Calculated properties

Within r2SCAN meta-GGA, a titanium substitutional on vanadium (site 2 of 4) in trigonal Nb3V8Al intermetallic in No. 156 (1 out of 24) is found to have a density of states within about 0.4 eV of the Fermi level of 1.105 states/eV per atom.